Computed values

[r²SCAN with spin–orbit coupling] bowieite (Rh2S3) (remark: The undoped crystal's own electrons and holes change the coefficient by 10 μV/K or more up to 10¹⁹ per cm³ at 600 K and up to 10²⁰ at 900 K, and the second set's often at heavier doping and lower temperature too. Those values hang on the gap, and on giving electrons and holes the same relaxation time. r2SCAN usually makes a gap too narrow): intrinsic Seebeck coefficient along the c axis at 900 K = 23 μV/K
[HSE06 with spin–orbit coupling] alpha-GeSe in Pnma: intrinsic Seebeck coefficient along the a axis at 600 K = -807 μV/K, intrinsic b-axis thermopower at 600 K = -297 μV/K, intrinsic Seebeck coefficient along the c axis at 600 K = -449 μV/K
[HSE06 with spin–orbit coupling] CaAl2Si2-type BaCd2As2: intrinsic Seebeck coefficient along the a axis at 600 K = -530 μV/K, intrinsic Seebeck coefficient along the a axis at 900 K = -376 μV/K, intrinsic Seebeck coefficient along the c axis at 600 K = 319 μV/K, intrinsic Seebeck coefficient along the c axis at 900 K = 355 μV/K
[r²SCAN with spin–orbit coupling] LaNb7O12 in P21/c (remark: The undoped crystal's own electrons and holes change the coefficient by 10 μV/K or more up to 10¹⁹ per cm³ at 600 K and up to 10²⁰ at 900 K, and the second set's often at heavier doping and lower temperature too. Those values hang on the gap, and on giving electrons and holes the same relaxation time. r2SCAN usually makes a gap too narrow): intrinsic thermopower at 600 K = 19 μV/K
[r²SCAN with spin–orbit coupling] Bi2Se2S in Immm (remark: The undoped crystal's own electrons and holes change the coefficient by 10 μV/K or more up to 10¹⁹ per cm³ at 300 K, up to 10²⁰ at 600 K and up to 10²⁰ at 900 K, and the second set's often at heavier doping and lower temperature too. Those values, of which some even have their sign reversed, hang on the gap, and on giving electrons and holes the same relaxation time. r2SCAN usually makes a gap too narrow. HSE06 gives these bands a gap of 0.10 eV): intrinsic Seebeck coefficient along the c axis at 900 K = -2 μV/K
[HSE06 with spin–orbit coupling] MoTe2 in P-6m2: intrinsic Seebeck coefficient along the c axis at 600 K = -1038 μV/K, intrinsic Seebeck coefficient along the c axis at 900 K = -782 μV/K
[r²SCAN with spin–orbit coupling] MoS2 in P63/mmc: intrinsic Seebeck coefficient along the a axis at 600 K = -494 μV/K
[r²SCAN with spin–orbit coupling] NbNiTe5 in Cmcm (remark: The undoped crystal's own electrons and holes change the coefficient by 10 μV/K or more up to 10²¹ per cm³ at 300 K, up to 10²¹ at 600 K and up to 10²¹ at 900 K, and the second set's often at heavier doping and lower temperature too. Those values, of which some even have their sign reversed, hang on the overlap, and on giving electrons and holes the same relaxation time. r2SCAN can close a real gap. HSE06 gives these bands no gap): intrinsic thermopower at 300 K = -1 μV/K, intrinsic thermopower at 600 K = -1 μV/K, intrinsic thermopower at 900 K = -3 μV/K